RPBE ΔSCF on r2SCAN+rVV10 geometries predicts that a surface Ru atom (bonded to 9 Ru, and to Cl of the adsorbate; 1.2 Å below the adsorbate-free surface's top heavy atom; one of 2 alike) beside intact adsorbed NbCl5 on Ru(0001)-(2×2) with 0.25 ML of O in hcp sites (coverage 0.99 per nm²) (remark: its lab check passed, but had no case like this) has a Ru 3d5/2 core-level binding energy relative to EF (calibrated against one experimental peak) of 279.68 eV and a XPS chemical shift of Ru 3d5/2 from the substrate component of -0.32 eV.